We ran r²SCAN on HSE06 geometries on Fe on Ga's site next to P on N's site in wurtzite GaN (P63mc) (charge -1, spin 2, about Cs symmetry, nucleus: Ga with 4 N at 1.90 to 1.96 Å, 3.27 Å from the atom with the most spin, mean of 2 alike) and found that its CQ(⁶⁹Ga) is -15.5 MHz and its spin density integrated over the atom's Voronoi cell is 0.006 electrons.